Computed values

B2GP-PLYP-D3(BJ)//ωB97X-D3(BJ) run on gas-phase NH2⁺ formation via e⁻ + TaO(NH2)3 → TaO(NH2)2 + NH2⁺ + 2e⁻ (remark: not checked against measurements) finished: thermochemical threshold energy at 0 K = 15.56 eV
B2GP-PLYP-D3(BJ)//ωB97X-D3(BJ) run on gas-phase EI fragmentation CF3CO + e⁻ → [CF2CO]⁺ + F + 2e⁻, parent molecule: trifluoroacetyl radical (remark: not checked against measurements) finished: thermochemical threshold energy at 0 K = 13.11 eV
CCSD(T)//ωB97X-D3(BJ) run on fragmentation of an isolated Os(OH)2 molecule into Os(OH)⁻ and OH upon electron attachment (remark: not checked against measurements; a ground state's spin is unsure) finished: thermochemical threshold energy at 0 K = 3.06 eV
B2GP-PLYP-D3(BJ)//ωB97X-D3(BJ) run on gas-phase dissociative ionization e⁻ + TiCp2Me2 → TiCpMe2 + Cp⁺ + 2 e⁻ (remark: not checked against measurements) finished: thermochemical threshold energy at 0 K = 11.80 eV
B2GP-PLYP-D3(BJ)//ωB97X-D3(BJ) run on gas-phase electron-impact dissociative ionization e + ReO(NH2) → ReO⁺ + NH2 + 2e (remark: not checked against measurements; a ground state's spin is unsure) finished: thermochemical threshold energy at 0 K = 13.03 eV
ωB97M-V//ωB97X-D3(BJ) run on reaction Au(CO)(g) + e⁻ → Au⁻(g) + CO⁺(g) + e⁻ (remark: not checked against measurements; unsure, as CCSD(T) disagrees) finished: thermochemical threshold energy at 0 K = 12.78 eV
r²SCAN-D4//ωB97X-D3(BJ) run on gas-phase dissociative ionization e⁻ + MgCp → Mg + Cp⁺ + 2 e⁻ (remark: not checked against measurements) finished: thermochemical threshold energy at 0 K = 10.33 eV
ωB97M-V//ωB97X-D3(BJ) run on gas-phase EI fragmentation Hf(GeH3)Cl3 + e⁻ → [Hf(GeH3)Cl2]⁺ + Cl + 2e⁻ (remark: not checked against measurements) finished: thermochemical threshold energy at 0 K = 12.79 eV
ωB97M-V//ωB97X-D3(BJ) run on reaction SiF(NCO)(g) + e⁻ → SiF⁺(g) + NCO⁻(g) + e⁻ (remark: not checked against measurements) finished: thermochemical threshold energy at 0 K = 8.65 eV
B2GP-PLYP-D3(BJ)//ωB97X-D3(BJ) run on gas-phase dissociative ionization e⁻ + V(NEtMe)2 → V(NEtMe)⁺ (rearranged) + NEtMe + 2 e⁻ (remark: not checked against measurements) finished: thermochemical threshold energy at 0 K = 9.07 eV
CCSD(T)//ωB97X-D3(BJ) run on gas-phase dissociative electron attachment e⁻ + GeMe → Ge + CH3⁻ (remark: not checked against measurements; an atom's spin-orbit lowering may be too small) finished: thermochemical threshold energy at 0 K = 2.51 eV
PBE0-D3(BJ)//ωB97X-D3(BJ) run on gas-phase ion-pair formation e⁻ + SiEt2 → SiEt⁺ + C2H5⁻ + e⁻ (remark: not checked against measurements) finished: thermochemical threshold energy at 0 K = 10.05 eV